Simulation summary

With r²SCAN+rVV10, we obtain for a single Ir adatom on Ta(110) with both in-plane lattice constants reduced by 3% a distance to the nearest Ta atom (at the easiest hop's saddle) of 2.40 Å, a height above the clean surface's outermost atom (at the easiest hop's saddle) of 1.81 Å, a Bader charge (at the easiest hop's saddle) of -1.13 e and a magnitude of its Hirshfeld spin moment (at the easiest hop's saddle) of 0.00 μB.